Computed values

| formula | system | theory | remark | net s spin on the atom (in its PAW sphere) [electrons] | net p spin on the atom (in its PAW sphere) [electrons] | net d spin on the atom (in its PAW sphere) [electrons] |
|---|---|---|---|---|---|---|
| low-density non-crystalline InGaZnO$_4$ (mass density 5.24 g/cm³) | In atom (neighbours O at 2.07, 2.08 and 2.15 Å; nearest metal Ga at 2.93 Å; 1.99 Å from the defect) with the most spin in its sphere at an O vacancy with one H 2.5 Å away (charge 0; as H on metal; the missing O was bonded to 1 In, 1 Ga and 1 Zn; the metals nearest to the vacant site are In at 2.0 Å, Zn at 2.2 Å, In at 2.6 Å, Ga at 3.1 Å and Zn at 3.1 Å) | HSE06 on r2SCAN geometries | a learned potential made the glass; this form is never the stable one in HSE06 | 0.153 | 0.119 | 0.001 |